{"compound": "PtTe", "space_group": "P63/mmc", "method": "r2SCAN+rVV10", "net moment [μB per atom]": 0.00}
{"compound": "InI2F", "space_group": "P63/mmc", "method": "r2SCAN+rVV10", "net moment [μB per atom]": 0.00}
{"compound": "orthorhombic Ba(SeH)2", "space_group": "Pnma, #62", "method": "r2SCAN+rVV10", "net moment [μB per atom]": 0.00}
{"compound": "NaCa3SnSb", "space_group": "Pmn21", "method": "DFT (r2SCAN)", "net moment [μB per atom]": 0.00}
{"compound": "monoclinic Ag4ICl5", "space_group": "C2/m, #12", "method": "r2SCAN+D4", "net moment [μB per atom]": 0.00}
{"compound": "garnet-type Ca3In2Si3O12", "method": "DFT (r2SCAN)", "net moment [μB per atom]": 0.00}
{"compound": "orthorhombic MgRhSi", "space_group": "Pnma, #62", "method": "DFT (PBEsol)", "net moment [μB per atom]": 0.00}
{"compound": "Ti3Tc3BP2", "space_group": "P-62m", "method": "DFT (r2SCAN)", "net moment [μB per atom]": 0.00}